First-principles data

Task: estimate the vdW-DF result for Cu2CoAl2 (space group I4/mmm).
Answer: average DOS within approximately ±0.2 eV of the Fermi level 0.330 states/eV per atom, degree of spin polarisation around E_F 10.79 % and highest spin moment of any atom 0.406 Bohr magnetons

Task: estimate the r²SCAN+rVV10 result for Ag7Au (space group C2/m).
Answer: ΔH_f 0.0 eV/atom